DFT results

compound & space group & method & formation energy [eV per atom] \\
\hline
G-phase Al16Co7Zr6 & - & r2SCAN & -0.57 \\
CrBaAsO6 & P312 & r2SCAN+U & -2.07 \\
Y2FeNi9 & Cmmm & r2SCAN & -0.28 \\
FeCrTa2 & P4/mmm & r2SCAN & 0.01 \\
CeH2Cl6 & C2/c & r2SCAN+rVV10 & -1.51 \\
Np2Tl2O7 & C2/m & r2SCAN & -2.45 \\
Lu2BaK7B15O30 & R32 & r2SCAN & -2.73 \\
Zn5Pd2La & Immm & r2SCAN & -0.47 \\
YNiP2 & I-4m2 & r2SCAN & -1.15 \\
LaCoB5O10 & P21/c & r2SCAN+U & -2.77 \\
AuAgCs4Br2 & I4/mmm & r2SCAN+rVV10 & -1.00 \\
HgYRbO3 & P21/m & r2SCAN & -2.15 \\
Ti2Cr3Fe & R-3m & r2SCAN & 0.06 \\
PdNiSe4 & P2/m & r2SCAN+rVV10 & -0.32 \\
K3Na3CaI8 & R-3m & r2SCAN+rVV10 & -1.63 \\
Zn7Ni2La3 & R-3m & r2SCAN & -0.32 \\